Compound & Symmetry & System & Functional & E_surf [J m-2] \\
\hline
Pt1 Ti2 & I4/mmm, no. 139 & (100) facet, 11.0 Å film & r2SCAN meta-GGA & 2.40 \\
Cl2 K1 & C2/m, no. 12 & (010) facet, 10.8 Å film & HSE06 hybrid DFT & 0.28 \\